DFT-LDA run on Pt2Mo-type VNi2 (Immm), (001) surface, 11.3 Å film finished: surface energy γ = 3.58 J/m2
DFT-LDA run on Na2CuInP2(001) slab (P-4m2, No. 115), 14.2 Å slab (remark: doubtful: it includes the strain energy of another functional's geometry) finished: surface energy γ = 0.36 J/m2